LaPdP (space group P63/mmc), (11-20) surface, 6.3 Å film / HISS / ionization potential: 3.69 eV
Ca2NiSn2 (space group C2/m) / r2SCAN / density of states within about 0.4 eV of the Fermi level: 0.505 states/eV per atom
Sc4TiN4 (space group I4/m) / HSE06 (remark: doubtful: it includes the strain energy of another functional's geometry) / energy of formation: -1.80 eV per atom
ScTa5Nb3 (space group Imm2) / HSE06 / calculated band gap: 0.00 eV
Y5S7 (space group C2/m), neutral V_Y (site 3 of 3), 36-atom cell / HSE06 / density of states within about 0.4 eV of the Fermi level: 0.000 states/eV per atom
SrCa3Zn2 (space group P4mm), Al substituting for Zn (next to 4 Ca and 4 Sr), 1 in 8 / r2SCAN+D3(BJ)-ATM+SOC / substitution energy: 0.13 eV
AuAgGe4P4 (space group P2/c) / PBEsol / density of states within about 0.4 eV of the Fermi level: 0.317 states/eV per atom
Hf2N (space group P-3m1), (10-10) surface, 13.9 Å film / PBEsol / surface energy: 2.77 J/m²
ordered Mg0.8Zn0.2Rh (space group P4/mmm), (110) surface, 6.5 Å film / rev-vdW-DF2 (remark: doubtful: it includes the strain energy of another functional's geometry) / surface energy: 1.79 J/m²
Ga2AlB2As5 (space group R3m), Cd_Ga (site 2 of 2), 1 in 6 / r2SCAN (remark: doubtful) / net spin moment of the cell: 0.157 μB / largest spin moment on one atom: 0.027 μB
Mg2Ir5AlB2 (space group P4/mbm), Fe_Ir (4-fold site), 1 in 20 / r2SCAN / substitution energy: 0.83 eV
Y2CoNiB2N2 (space group P-4m2), neutral B_N, 32-atom cell, from the pure elements / PBEsol / defect formation energy: 3.75 eV
Pt3Ni4 (space group R3m), (11-20) surface, 4.0 Å film / r2SCAN / work function: 4.61 eV
PbSi3 (space group P-4m2), Ga_Pb, 1 in 8 / r2SCAN / density of states within about 0.4 eV of the Fermi level: 0.189 states/eV per atom
Zn2SeTe (space group P3m1), neutral Zn vacancy (site 4 of 8), 48-atom cell / r2SCAN+D3(BJ)-ATM (remark: doubtful: the moment doesn't fit the electron count, so bands are partly filled on this k-mesh) / net spin moment of the cell: 1.066 μB / largest spin moment on one atom: 0.128 μB
MoCu4 (space group I4/mmm) / r2SCAN / lattice constant a: 2.563 Å / lattice constant c: 18.73 Å / density: 9.450 g/cm³ / mean distance to the nearest neighbour: 2.532 Å / shortest distance between two atoms: 2.518 Å
Y3ScIn4 (space group P4/mmm), neutral In_Y (8-fold site), 32-atom cell / r2SCAN / density of states within about 0.4 eV of the Fermi level: 0.608 states/eV per atom
Co5Pd4Ni (space group P3m1) / PET-OMat-S (machine-learned potential) / bulk modulus: 177 GPa
La2YSn (space group P4/mmm) / HSE06 / bulk modulus: 46 GPa
Ta2VRu5 (space group Pbam) / PBEsol / density of states within about 0.4 eV of the Fermi level: 0.572 states/eV per atom
U2RuGa8 (space group P4/mmm) / HSE06 (remark: not the ground state) / density of states within about 0.4 eV of the Fermi level: 0.322 states/eV per atom / spin polarisation near the Fermi level: -1.82 % / largest spin moment on one atom: 2.253 μB
Na2PuCl6 (space group C2/m) / r2SCAN / volume: 28.5 Å³ per atom
tetragonal SnO, 2D sheet, 1 layer / r2SCAN+D3(BJ) / electron affinity: 2.37 eV [measured: SnO (P4/nmm): electron affinity 3.8 eV (printed film about 4 nm thick, UPS)]
CoCu3Al5 (space group I-4m2), (100) surface, 4.0 Å film / HSE06 / calculated band gap: 0.00 eV
ScZr2In3 (space group Cmmm), (100) surface, 4.4 Å film / PBEsol / density of states within about 0.2 eV of the Fermi level: 1.887 states/eV per atom
Fe5Ga (space group Cmmm), (100) surface, 7.8 Å film / HSE12 (remark: doubtful: it includes the strain energy of another functional's geometry) / surface energy: 1.91 J/m²
TaV2Ge6 (space group C222), (001) surface, 13.2 Å film / HSE06 / density of states within about 0.2 eV of the Fermi level: 0.270 states/eV per atom / spin polarisation near the Fermi level: -24.61 % / largest spin moment on one atom: 2.250 μB
La2Ni3Ga2 (space group P21/m), Sn_Ga, 1 in 8 / MS-PBEl (remark: doubtful: it includes the strain energy of another functional's geometry) / substitution energy: 0.10 eV
KLiMnCl6 (space group P312) / r2SCAN / largest spin moment on one atom: 2.995 μB
WCu4Al3 (space group P4/mmm) / HSEsol / calculated band gap: 0.00 eV
GaGe2Sb (space group I-42d), (110) surface, 10.4 Å film / v2-sregTM / calculated band gap: 0.00 eV
S (space group P3221) / LDA (remark: doubtful: it relaxed to a cell whose proportions differ from the given one's by over 8%) / bulk modulus: 26 GPa [measured: S (amorphous, glassy): bulk modulus 7.9 GPa (273 K)]